Calculated properties

reaction RhH(PF3)4(g) → Rh(s) + 4 PF3(g) + 1/2 H2(g) | optB88-vdW//rev-vdW-DF2 (remark: this method missed its lab check, putting depositions too far uphill) | ΔE_elec of reaction 1.84 eV | reaction free energy ΔG(T = 200 °C, pi = 1 bar for each gas) -0.98 eV | reaction free energy ΔG(T = 300 °C, pi = 1 bar for each gas) -1.51 eV | reaction free energy ΔG(T = 400 °C, pi = 1 bar for each gas) -2.02 eV
net ALD reaction MoCl4(g) + 2/3 B2H6(g) → Mo(s) + 2 H2(g) + 4/3 BCl3(g) | optB88-vdW//rev-vdW-DF2 (remark: this method missed its lab check, putting depositions too far uphill) | ΔE_elec of reaction -1.15 eV | reaction free energy ΔG(T = 200 °C, pi = 1 bar for each gas) -2.14 eV | reaction free energy ΔG(T = 300 °C, pi = 1 bar for each gas) -2.30 eV | reaction free energy ΔG(T = 400 °C, pi = 1 bar for each gas) -2.46 eV
the reaction Ir(acac)(CO)2(g) + 19/4 O2(g) → Ir(s) + 3 CO2(g) + 4 CO(g) + 7/2 H2O(g), acac: acetylacetonate | RPBE//rev-vdW-DF2 (remark: this method missed its lab check, putting depositions too far uphill) | ΔE_elec of reaction -15.87 eV | reaction free energy ΔG(T = 200 °C, pi = 1 bar for each gas) -19.33 eV | reaction free energy ΔG(T = 300 °C, pi = 1 bar for each gas) -20.01 eV | reaction free energy ΔG(T = 400 °C, pi = 1 bar for each gas) -20.68 eV
reaction Ru(C6H6)(chd)(g) + 12 (CH3)2NNH2(g) → Ru(s) + 12 CH3NCH2(g) + 12 HCN(g) + 19 H2(g), chd: 1,3-cyclohexadiene | r2SCAN+rVV10//rev-vdW-DF2 (remark: this method missed its lab check, putting depositions too far uphill) | ΔE_elec of reaction 24.48 eV | reaction free energy ΔG(T = 200 °C, pi = 1 bar for each gas) -2.23 eV | reaction free energy ΔG(T = 300 °C, pi = 1 bar for each gas) -6.62 eV | reaction free energy ΔG(T = 400 °C, pi = 1 bar for each gas) -11.08 eV